formula; system; theory; remark; integrated s spin density within the atom's PAW sphere [electrons]; p component of the local spin magnetization in the PAW sphere [electrons]; atomic d spin population ρ_d within the PAW radius [electrons]
a-InGaZnO4 at a low density of 5.53 g/cm³; "In atom (neighbours O at 2.06, 2.19, 2.27 and 2.30 Å; nearest metal In at 3.19 Å; 2.27 Å from the defect) with the most spin in its sphere at an O vacancy (charge +1; the missing O was bonded to 1 In, 1 Ga and 1 Zn; nearest metals In at 2.3 Å, Zn at 2.3 Å, Ga at 2.6 Å, Zn at 3.2 Å and Zn at 3.4 Å)"; HSE06 on r2SCAN geometries; "a learned potential made the glass; it may ionize in a larger cell"; 0.199; 0.080; -0.001